| formula | symmetry | method | frequency of the lowest Γ-point optical mode (negative values denote imaginary frequencies) [1/cm] |
|---|---|---|---|
| InAl4BN6 | P3m1, #156 | PET-OMat-S (machine-learned potential) | 62.33 |